{"formula": "aqueous [CrO3(C2H4O2)] complex", "case": "tetrahedral, singlet, ligand bound by 1 carboxyl O, protonated at carboxyl O; ligand, in any protonation state: acetate", "xc": "ωB97M-V/SMD//B3LYP-D4 with no outer waters", "orbital energy of the HOMO [eV]": -11.101, "LUMO level (possibly a diffuse orbital) [eV]": -1.084, "continuum solvation free energy ΔG_solv [kJ/mol]": -71.4, "dipole moment μ [D]": 10.32}
{"formula": "aqueous [MoO(C6H5O7)(H2O)2] complex", "case": "distorted octahedral, doublet, ligand bound by 1 alcohol O and 2 carboxyl O, protonated at carboxyl O; ligand, in any protonation state: citrate", "xc": "ωB97M-V/SMD//B3LYP-D4 with no outer waters", "orbital energy of the HOMO [eV]": -9.317, "LUMO level (possibly a diffuse orbital) [eV]": -0.744, "continuum solvation free energy ΔG_solv [kJ/mol]": -240.9, "dipole moment μ [D]": 14.69}
{"formula": "aqueous [V(NH2OH)(H2O)5]³⁺", "case": "octahedral, triplet, ligand bound by 1 O on N, protonated at amine N; ligand, in any protonation state: hydroxylamine", "xc": "ωB97M-V/SMD//B3LYP-D4 with no outer waters", "orbital energy of the HOMO [eV]": -10.767, "LUMO level (possibly a diffuse orbital) [eV]": -0.931, "continuum solvation free energy ΔG_solv [kJ/mol]": -1884.1, "magnitude of the dipole moment with the center of mass as origin [D]": 5.99}
{"formula": "[ScBr(H2O)5]²⁺ in aqueous solution", "case": "singlet octahedral complex", "xc": "ωB97M-V/SMD//B3LYP-D4 with no outer waters", "orbital energy of the HOMO [eV]": -10.120, "LUMO level (possibly a diffuse orbital) [eV]": 0.271, "continuum solvation free energy ΔG_solv [kJ/mol]": -967.6, "magnitude of the dipole moment with the center of mass as origin [D]": 20.02}
{"formula": "aqueous [Pb(C6H6O7)(H2O)5]", "case": "distorted pentagonal pyramidal, singlet, ligand bound by 1 carboxyl O, protonated at alcohol O and carboxyl O; ligand, in any protonation state: citrate", "xc": "ωB97M-V/SMD//B3LYP-D4 with no outer waters", "orbital energy of the HOMO [eV]": -10.052, "LUMO level (possibly a diffuse orbital) [eV]": 0.625, "continuum solvation free energy ΔG_solv [kJ/mol]": -244.7, "dipole moment μ [D]": 25.10}
{"formula": "aqueous [Sn(C2H3N3)2(H2O)3]²⁺", "case": "roughly square pyramidal, singlet, ligand bound by 2 ring N, protonated at ring N ×2; ligand, in any protonation state: 1,2,4-triazole", "xc": "ωB97M-V/SMD//B3LYP-D4 with no outer waters", "orbital energy of the HOMO [eV]": -9.912, "LUMO level (possibly a diffuse orbital) [eV]": 0.625, "continuum solvation free energy ΔG_solv [kJ/mol]": -729.1, "magnitude of the dipole moment with the center of mass as origin [D]": 7.52}
{"formula": "aqueous [Mo(C6H4O2)(OH)2(H2O)2] complex", "case": "distorted octahedral, triplet, ligand bound by 2 phenolic O; ligand, in any protonation state: catecholate", "xc": "ωB97M-V/SMD//B3LYP-D4 with no outer waters", "orbital energy of the HOMO [eV]": -7.582, "LUMO level (possibly a diffuse orbital) [eV]": 0.239, "continuum solvation free energy ΔG_solv [kJ/mol]": -170.5, "dipole moment μ [D]": 12.88}
{"formula": "aqueous species Hf(C2O4)(OH)(H2O)4⁺", "case": "pentagonal bipyramidal, singlet, ligand bound by 2 carboxyl O; ligand, in any protonation state: oxalate", "xc": "ωB97M-V/SMD//B3LYP-D4 with no outer waters", "orbital energy of the HOMO [eV]": -10.213, "LUMO level (possibly a diffuse orbital) [eV]": 0.453, "continuum solvation free energy ΔG_solv [kJ/mol]": -539.7, "magnitude of the dipole moment with the center of mass as origin [D]": 29.33}
{"formula": "aqueous [TiO(C3H4O3)(OH)2]²⁻ ion", "case": "distorted trigonal bipyramidal, singlet, ligand bound by 1 alcohol O and 1 carboxyl O; ligand, in any protonation state: L-lactate", "xc": "ωB97M-V/SMD//B3LYP-D4 with no outer waters", "orbital energy of the HOMO [eV]": -9.219, "LUMO level (possibly a diffuse orbital) [eV]": 0.922, "continuum solvation free energy ΔG_solv [kJ/mol]": -851.3, "magnitude of the dipole moment with the center of mass as origin [D]": 5.07}
{"formula": "aqueous [Cu(NH3)(H2O)5]³⁺", "case": "octahedral, triplet", "xc": "ωB97M-V/SMD//B3LYP-D4 with no outer waters", "orbital energy of the HOMO [eV]": -12.530, "LUMO level (possibly a diffuse orbital) [eV]": -3.921, "continuum solvation free energy ΔG_solv [kJ/mol]": -1995.1, "magnitude of the dipole moment with the center of mass as origin [D]": 3.76}
{"formula": "[Ga(C2H3N3)2(OH)(H2O)3]²⁺ in aqueous solution", "case": "octahedral, singlet, ligand bound by 2 ring N, protonated at ring N ×2; ligand, in any protonation state: 1,2,4-triazole", "xc": "ωB97M-V/SMD//B3LYP-D4 with no outer waters", "orbital energy of the HOMO [eV]": -10.780, "LUMO level (possibly a diffuse orbital) [eV]": 0.463, "continuum solvation free energy ΔG_solv [kJ/mol]": -771.2, "magnitude of the dipole moment with the center of mass as origin [D]": 3.01}
{"formula": "aqueous [TaO(C6H4NO2)(OH)3]⁻", "case": "distorted octahedral, singlet, ligand bound by 1 carboxyl O and 1 ring N; ligand, in any protonation state: picolinate", "xc": "ωB97M-V/SMD//B3LYP-D4 with no outer waters", "orbital energy of the HOMO [eV]": -9.986, "LUMO level (possibly a diffuse orbital) [eV]": 0.185, "continuum solvation free energy ΔG_solv [kJ/mol]": -336.3, "magnitude of the dipole moment with the center of mass as origin [D]": 19.27}
{"formula": "aqueous [Zn(CH2N5)(OH)(H2O)3] complex", "case": "distorted trigonal bipyramidal, singlet, ligand bound by 1 ring N; ligand, in any protonation state: 5-aminotetrazolate", "xc": "ωB97M-V/SMD//B3LYP-D4 with no outer waters", "orbital energy of the HOMO [eV]": -9.347, "LUMO level (possibly a diffuse orbital) [eV]": 0.593, "continuum solvation free energy ΔG_solv [kJ/mol]": -162.2, "dipole moment μ [D]": 9.75}
{"formula": "[VF(OH)3(H2O)]⁻(aq)", "case": "trigonal bipyramidal, triplet", "xc": "ωB97M-V/SMD//B3LYP-D4 with no outer waters", "orbital energy of the HOMO [eV]": -8.067, "LUMO level (possibly a diffuse orbital) [eV]": 0.784, "continuum solvation free energy ΔG_solv [kJ/mol]": -323.2, "magnitude of the dipole moment with the center of mass as origin [D]": 4.64}
{"formula": "aqueous [Sc(C2H4NO2)(OH)(H2O)4]⁺", "case": "pentagonal bipyramidal, singlet, ligand bound by 1 amine N and 1 carboxyl O; ligand, in any protonation state: glycinate", "xc": "ωB97M-V/SMD//B3LYP-D4 with no outer waters", "orbital energy of the HOMO [eV]": -10.177, "LUMO level (possibly a diffuse orbital) [eV]": 0.424, "continuum solvation free energy ΔG_solv [kJ/mol]": -460.6, "magnitude of the dipole moment with the center of mass as origin [D]": 22.91}